{"formula": "OH-terminated bixbyite In₂O₃(111) with a bridging OH density of 3.4 nm⁻²", "case": "surface In atom (bonded to 5 O; 1.5 Å below the adsorbate-free surface's top heavy atom) beside the adsorbed product of the step O-Sn(NMe2)3* + H2O → O-Sn(NMe2)2(OH)* + HNMe2 (earlier: Sn(NMe2)4 binds at O-H and loses NMe2 as HNMe2), coverage 0.56 per nm²", "xc": "PBEsol ΔSCF on r2SCAN+rVV10 geometries", "remark": "its lab check passed, but had no case like this; its calibration, in a metal, may not carry over; the product may have lower forms", "BE(In 3d5/2) relative to E_vac of the surface prior to adsorption (single-line experimental calibration) [eV]": 448.60}